Calculated properties

At the r²SCAN level, monoclinic Mg6 S1 Se2 Te3 (space group Pm) shows a maximum phonon frequency at Γ (simulation cell) of 330.3 cm⁻¹. At the r2SCAN+D3(BJ) level, normal spinel magnesium aluminate shows a maximum phonon frequency at Γ (simulation cell) of 777.9 cm⁻¹. According to r²SCAN, beta-antimony tetroxide (space group C2/c) has a maximum phonon frequency at Γ (simulation cell) of 801.2 cm⁻¹. At the PET-OMat-S (machine-learned potential) level, cubic F3 In1 V1 (space group Pm-3m) (-2% biaxial strain in the (111) plane) shows a maximum phonon frequency at Γ (simulation cell) of 478.8 cm⁻¹, a strain energy Es of 3.344 meV atom⁻¹ and a mean in-plane stress σ∥ (positive = tensile) of -1.745 GPa. At the GGA-PBEsol level, orthorhombic Br3 Cl2 Nb1 Rb2 Se1 (space group Fmm2) shows a maximum phonon frequency at Γ (simulation cell) of 336.4 cm⁻¹ and a mixing energy relative to Rb2NbSeCl5 and Rb2NbSeBr5 in the I4mm structure of -1.418 meV atom⁻¹. At the GGA-PBEsol level, cubic BST50 (space group Fm-3m) shows a maximum phonon frequency at Γ (simulation cell) of 788.1 cm⁻¹. According to PET-MAD-S 1.6 (machine-learned potential), orthorhombic Br4 Cl1 I1 In4 Rb2 (space group Cmmm) has a maximum phonon frequency at Γ (simulation cell) of 137.3 cm⁻¹. At the r²SCAN level, rhombohedral Se1 Sr2 Te1 (space group R-3m) shows a maximum phonon frequency at Γ (simulation cell) of 157.2 cm⁻¹. At the PET-OMAD-S (machine-learned potential) level, Sc4Nb4SnGe3 (space group I4mm) shows a maximum phonon frequency at Γ (simulation cell) of 256.2 cm⁻¹. According to r2SCAN+D3(BJ), hexagonal tungsten sulfoselenide (space group P-6m2) (2 + 2 superlattice) has a maximum phonon frequency at Γ (simulation cell) of 430.6 cm⁻¹. According to PET-OMAD-S (machine-learned potential), BeSe (space group P42/mnm) has a maximum phonon frequency at Γ (simulation cell) of 573.5 cm⁻¹. According to DFT-LDA, rhombohedral lanthanum indate (space group R-3c) has a maximum phonon frequency at Γ (simulation cell) of 652.2 cm⁻¹. According to HSE, monoclinic Ag4 Ge2 S4 Se1 Te1 (space group Cm) has a maximum phonon frequency at Γ (simulation cell) of 415.5 cm⁻¹ and a mixing energy relative to Ag2GeS2Se and Ag2GeS2Te in the Cmc21 structure of 3.037 meV atom⁻¹. At the DFT-LDA level, orthorhombic Ca1 Mg1 Se2 (space group Cmcm) shows a maximum phonon frequency at Γ (simulation cell) of 314.3 cm⁻¹. According to r²SCAN, monoclinic Ir1 Na1 S1 Se1 (space group Cm) has a maximum phonon frequency at Γ (simulation cell) of 313.1 cm⁻¹ and a mixing energy relative to NaIrS2 and NaIrSe2 in the R-3m structure of 9.708 meV atom⁻¹. According to r²SCAN, orthorhombic potassium bromide (space group Cmcm) has a maximum phonon frequency at Γ (simulation cell) of 135.7 cm⁻¹. According to PET-MAD-S 1.6 (machine-learned potential), orthorhombic As2 Se1 Te1 Ti2 (space group Imm2) has a maximum phonon frequency at Γ (simulation cell) of 293.8 cm⁻¹ and a mixing energy relative to TiAsTe and TiAsSe in the Immm structure of 22.00 meV atom⁻¹. At the GGA-PBEsol level, orthorhombic Rb1 Te1 (space group Pbam) shows a maximum phonon frequency at Γ (simulation cell) of 156.0 cm⁻¹. According to r²SCAN, orthorhombic O8 Sn1 Ti3 (space group C222) has a maximum phonon frequency at Γ (simulation cell) of 817.8 cm⁻¹ and a mixing energy relative to TiO2 and SnO2 in the I41/amd structure of 20.76 meV atom⁻¹. At the r²SCAN level, monoclinic Ag2 Cl2 Cs1 I1 (space group P2_1/m) shows a maximum phonon frequency at Γ (simulation cell) of 216.1 cm⁻¹. According to PET-OMat-S (machine-learned potential), monoclinic Al1 B1 In1 P3 (space group Cm) has a maximum phonon frequency at Γ (simulation cell) of 681.8 cm⁻¹. At the GAM level, monoclinic O1 S3 Si2 (space group C2) shows a maximum phonon frequency at Γ (simulation cell) of 917.8 cm⁻¹ and a mixing energy relative to SiS2 and SiO2 in the I-42d structure of 66.15 meV atom⁻¹. According to HSE, monoclinic Ge1 Li4 N6 Sn1 Sr3 (space group Cm) has a maximum phonon frequency at Γ (simulation cell) of 746.9 cm⁻¹. At the HSE level, AgInSn (space group Ima2) (remark: doubtful: differences from other cells or methods may come from unequal k-meshes, smearings or other settings) shows a maximum phonon frequency at Γ (simulation cell) of 161.1 cm⁻¹. According to r²SCAN, orthorhombic Al2 Cu1 Ga2 In1 O8 (space group Imm2) has a maximum phonon frequency at Γ (simulation cell) of 761.4 cm⁻¹ and a mixing energy relative to CuInAl4O8 and CuInGa4O8 in the F-43m structure of 3.020 meV atom⁻¹. According to HSE, orthorhombic Fr2 H4 Pd1 Pt1 (space group Amm2) has a maximum phonon frequency at Γ (simulation cell) of 2029 cm⁻¹ and a mixing energy relative to FrPdH2 and FrPtH2 in the Cmcm structure of -40.63 meV atom⁻¹. At the PET-OMAD-S+D3(BJ) (machine-learned potential) level, monoclinic Ga1 Sb1 Se1 (space group Pm) shows a maximum phonon frequency at Γ (simulation cell) of 270.5 cm⁻¹. At the r2SCAN+D3(BJ) level, trigonal Al5 In1 N6 (space group P31m) shows a maximum phonon frequency at Γ (simulation cell) of 784.4 cm⁻¹. At the HSE level, cubic Ag4 Br3 I1 (space group Pm-3m) shows a maximum phonon frequency at Γ (simulation cell) of 113.8 cm⁻¹. At the r²SCAN level, monoclinic Pb2 S1 Se1 Sn2 Te2 (space group P2/m) shows a maximum phonon frequency at Γ (simulation cell) of 170.5 cm⁻¹. At the HSE level, orthorhombic As1 Be1 Ge1 P1 (space group I2_12_12_1) shows a maximum phonon frequency at Γ (simulation cell) of 583.6 cm⁻¹. At the PET-OMAD-S (machine-learned potential) level, NbRu (space group Cmmm) shows a maximum phonon frequency at Γ (simulation cell) of 231.2 cm⁻¹.